First-principles data

Q: What does DFT-PBE give for ordered Sc0.75In0.25N [C2/m] (46% unlike-species pairs, C2/m ordering) (remark: doubtful: it includes the strain energy of another functional's geometry)?
A: The energy difference ΔE with respect to the C2/m arrangement having 42% dissimilar-atom pairs is 7.664 meV per atom.